crystal & space group & method & bulk over shear modulus & longitudinal sound speed [km/s] & transverse sound speed [km/s] & mean sound speed [km/s] & Debye temperature [K] & minimum lattice thermal conductivity [W/(m K)] \\
\hline
MgZrN2 & Pnma, #62 & r2SCAN meta-GGA & 2.12 & 7.62 & 4.10 & 4.57 & 575 & 1.6 \\